rigid-ion Morse (force field) predicts that SnGeO4 (Cmmm, no. 65) (under biaxial strain of +2% in the (001) plane) has a mean atomic volume of 10.9 Å³/atom. r2SCAN+D3(BJ) gives HfGeO4 (Cmmm, no. 65) (remark: without LO-TO splitting) an ω_max(Γ) of 828 cm-1.